Calculated properties

Q: What does r2SCAN give for an extra Pd atom in amorphous TiB2 (relaxed from the largest voids, mean over sites) (remark: this method missed its lab check; a learned potential made the glass; the glass settled further at some sites; an estimate, as the glass settled further at some sites; single hops understate the barrier to diffusion)?
A: The solution energy at the easiest hop's saddle (against bulk Pd) is 1.37 eV.

Q: What does RPBE on r2SCAN geometries give for an additional silver atom in the amorphous TaB₂ matrix (largest interstitial voids as initial sites, relaxed, arithmetic mean over sites) (remark: the same calculation in r2SCAN missed its lab check; a learned potential made the glass; other atoms move most in some hops; an estimate, as the glass settled further at some sites; single hops understate the barrier to diffusion)?
A: The solution energy at the easiest hop's saddle (against bulk Ag) is 4.99 eV.